According to ωB97M-V//ωB97X-D3(BJ), the gas-phase dissociation CF2=CFCH=CH2⁻ → CH2CHCFCF⁻ + F (parent molecule: 1,1,2-trifluoro-1,3-butadiene) (remark: not checked against measurements) has an energy change on dissociation at 0 K of 3.19 eV.
According to ωB97M-V//ωB97X-D3(BJ), bond cleavage in gaseous MnOCl⁻ yielding MnCl⁻ and a neutral O atom (remark: not checked against measurements) has an energy change on dissociation at 0 K of 5.10 eV.
According to ωB97M-V//ωB97X-D3(BJ), the gas-phase dissociation MoCl3(NCMe)⁻ → MoCl2(NCMe) + Cl⁻ (NCMe: acetonitrile) (remark: not checked against measurements) has an energy change on dissociation at 0 K of 1.84 eV.
According to ωB97M-V//ωB97X-D3(BJ), the gas-phase dissociation Si(vinyl)Cl2⁺ → SiCl2⁺ + C2H3 (remark: not checked against measurements) has an energy change on dissociation at 0 K of 4.88 eV.